Computed values

With vdW-DF-cx, we obtain for ordered MnBr0.5I2.5 (space group #38) an electronic density of states near the Fermi level (within about 0.4 eV) of 0.679 states/eV per atom, a spin polarization around the Fermi energy of 76.57 % and a largest on-site spin moment of 3.950 Bohr magnetons.
Calculations on a (110)-oriented surface of RuIr3 (space group #123) (7.6 Å slab) with HISS yield a WF of 5.81 eV.
Calculations on neutral Vac_{Ga} in YGaF6 (space group #225) (periodic cell with 32 atoms) with r2SCAN yield a mean outward displacement of first-shell atoms from the defect site of -0.051 Å and a greatest distance moved by any host atom of 0.051 Å.
With PBEsol, we obtain for a neutral Hf-on-Ta antisite (next to 4 Hf, 4 Si and 7 Ta) in HfTa3Si2 (space group Fmm2) (36-atom cell, from the pure elements) a formation enthalpy of -0.26 eV.
With HISS, we obtain for a thin (100)-oriented layer of Y2GaSi2 (thickness: approx. 8 Å, indexing: ordered cell, substitution: La for outermost Y) a theoretical bandgap of 0.00 eV.
With r2SCAN+D3(BJ)-ATM, we obtain for the (001) surface of scheelite-type ScVO4 (space group I41/a) (10.6 Å film) a γ_surf of 0.86 J/m^2.
Calculations on a neutral Ta vacancy in TaMn2Si (space group Fm-3m) (32-atom cell) with SOGGA yield an electronic density of states near the Fermi level (within about 0.4 eV) of 0.715 states/eV per atom, a spin polarization around the Fermi energy of -35.16 %, a M_tot per cell of 12.93 Bohr magnetons and a largest on-site spin moment of 1.659 Bohr magnetons.
Calculations on Sn_{Zn} (site 1 of 3) in Ca2Zn4InGa3 (space group #21) (on 1 of 12 sublattice sites) with HSE06 yield an electronic density of states near the Fermi level (within about 0.4 eV) of 0.263 states/eV per atom.